DFT results

With r2SCAN, we obtain for the Liᵢ defect in α-quartz SiO₂ (P3₂21) (total magnetization (μB): 0 for q = +1, 1 for q = 0) (remark: one charge is never the lowest (negative U); this method missed its lab check) a (0/+) charge transition level above the VBM of 6.48 eV and a (0/+) charge transition level below the CBM of 0.13 eV.